Computed values

Crystal, Case, Theory, Remark, Result
H-terminated 4H-SiC(0001) (one H per top Si) with 9.2 H per nm² replaced by I, "reaction H(surface) + HI(g) → I(surface) + H2(g), 0.98 nm² cell", RPA@PBEsol//r2SCAN+rVV10, "r2SCAN+rVV10 missed its lab check on metals; a rebuilt layer, which a real surface needn't reach; on the hexagonally stacked one of this polytype's two terraces", average reaction energy from zero to this coverage 0.25 eV
"initially bare Al(100), after adsorbing 0.8 N per nm²", "reaction N(g) → N(surface), 1.27 nm² cell", r2SCAN+rVV10, "this method missed its lab check; a rebuilt layer, which a real surface needn't reach", average reaction energy from zero to this coverage -5.99 eV
"initially bare tetragonal SrTiO3(001), SrO-ended, after replacing 5.0 O per nm² by S", "reaction O(surface) + H2S(g) → S(surface) + H2O(g), 1.21 nm² cell", (RPA+rSE)@PBEsol//r2SCAN+rVV10, not checked against measurements; rSE may overbind here, average reaction energy from zero to this coverage -0.61 eV
"initially bare Au(100), after adsorbing 11.9 H per nm²", "reaction H(g) → H(surface), 1.34 nm² cell", rev-vdW-DF2//r2SCAN+rVV10, r2SCAN+rVV10 missed its lab check, average reaction energy from zero to this coverage -2.28 eV
"α-quartz SiO2(10-10) with 7.6 vicinal silanols per nm², after adsorbing 1.5 HCl per nm²", "reaction HCl(g) → HCl(surface, split or whole), 1.31 nm² cell", RPBE//r2SCAN+rVV10, not checked against measurements, average reaction energy from zero to this coverage -0.01 eV; average ΔE of reaction over the coverage range from 0.8 per nm² to the present coverage 0.03 eV
"GaN(10-10), with one OH on each top Ga and one H on each top N, after replacing 4.1 OH per nm² by Br", "reaction OH(surface) + HBr(g) → Br(surface) + H2O(g), 0.99 nm² cell", HSE06//r2SCAN+rVV10, not checked against measurements, average reaction energy from zero to this coverage -0.51 eV; average ΔE of reaction over the coverage range from 2.0 per nm² to the present coverage -0.40 eV
"Ge(100)-(2×1), with one H on each dimer atom, after adsorbing 12.5 O per nm²", "reaction 1/2 O2(g) → O(surface), 1.28 nm² cell", r2SCAN+rVV10, "this method missed its lab check on metals; a rebuilt layer, which a real surface needn't reach", average reaction energy from zero to this coverage -2.74 eV; average ΔE of reaction over the coverage range from 6.2 per nm² to the present coverage -2.77 eV
N/Mo(211) with 2.1 N atoms nm⁻² adsorbed on the originally clean surface, "reaction N(g) → N(surface), 0.97 nm² cell", RPBE//r2SCAN+rVV10, r2SCAN+rVV10 missed its lab check; its electronic state is in doubt; r2SCAN+rVV10's magnetism here may be an artefact, average reaction energy from zero to this coverage -6.16 eV
Br/W(110) with 4.7 Br atoms nm⁻² adsorbed on the originally clean surface, "reaction 1/2 Br2(g) → Br(surface), 0.85 nm² cell", rev-vdW-DF2//r2SCAN+rVV10, r2SCAN+rVV10 missed its lab check, average reaction energy from zero to this coverage -2.63 eV; average ΔE of reaction over the coverage range from 3.5 per nm² to the present coverage -2.61 eV
"initially bare Ru(10-10), after adsorbing 1.1 N per nm²", "reaction 1/2 N2(g) → N(surface), 0.92 nm² cell", r2SCAN+rVV10, this method missed its lab check; r2SCAN+rVV10's magnetism here may be an artefact, average reaction energy from zero to this coverage -0.77 eV
hydroxylated bixbyite Y2O3(111) (3.1 bridging OH nm⁻²) after exchange of 1.0 OH nm⁻² for Br, "reaction OH(surface) + HBr(g) → Br(surface) + H2O(g), 1.94 nm² cell", RPBE//r2SCAN+rVV10, not checked against measurements, average reaction energy from zero to this coverage -0.99 eV; average ΔE of reaction over the coverage range from 0.5 per nm² to the present coverage -0.97 eV
"Cl-adsorbed β-Si3N4(0001) (rearranged, initially bare, 9.3 atoms/nm²)", "reaction HCl(g) → Cl(surface) + 1/2 H2(g), 1.50 nm² cell", HSE06//r2SCAN+rVV10, "not checked against measurements; a rebuilt layer, which a real surface needn't reach; its edge-sharing tetrahedra may be unusually reactive", average reaction energy from zero to this coverage -0.55 eV
"S-adsorbed ZrN(100) (θ = 9.5 S/nm², initially adsorbate-free surface)", "reaction 1/2 S2(g) → S(surface), 0.84 nm² cell", r2SCAN+rVV10, "not checked against measurements; a rebuilt layer, which a real surface needn't reach; the slab may be too thin", average reaction energy from zero to this coverage -2.42 eV; average ΔE of reaction over the coverage range from 7.2 per nm² to the present coverage -1.86 eV
"fluorinated rutile GeO2(110) with 5.6 terminal F/nm² and 5.6 bridging F/nm², plus 1.9 adsorbed HF/nm²", "reaction HF(g) → HF(surface, split or whole), 1.07 nm² cell", rev-vdW-DF2//r2SCAN+rVV10, not checked against measurements; sensitive to the slab's thickness, average reaction energy from zero to this coverage -0.31 eV; average ΔE of reaction over the coverage range from 0.9 per nm² to the present coverage -0.36 eV
initially clean amorphous Al2O3 with 7.2 O atoms per nm² replaced by S, "reaction O(surface) + H2S(g) → S(surface) + H2O(g), 1.11 nm² cell", RPBE//r2SCAN+rVV10, "not checked against measurements; a rebuilt layer, which a real surface needn't reach; one patch of a glass that a learned potential made", average reaction energy from zero to this coverage 0.57 eV; average ΔE of reaction over the coverage range from 5.4 per nm² to the present coverage 0.77 eV
"initially bare Si(111), with adatoms and rest atoms (2×2), after adsorbing 7.8 HCl per nm²", "reaction HCl(g) → HCl(surface, split or whole), 1.53 nm² cell", RPBE//r2SCAN+rVV10, "r2SCAN+rVV10 missed its lab check on metals; a rebuilt layer, which a real surface needn't reach", average reaction energy from zero to this coverage -1.30 eV; average ΔE of reaction over the coverage range from 5.9 per nm² to the present coverage 0.04 eV